Computed values

Formula; Symmetry; Functional; Absolute local spin moment on Cu including SOC [μ_B]
CuCa2O2I2; I4/mmm; r2SCAN+rVV10; 0.50